First-principles data

## MgGa2SnN4 (space group Amm2, #38)
HSE06 results
crystallographic density Dx: 5.577 g/cc
average nearest-neighbor distance: 1.971 Å

## BaNi2Ge (space group P63/mmc, #194)
SevenNet-l3i5 (machine-learned potential) results
ΔEf: -0.42 eV atom⁻¹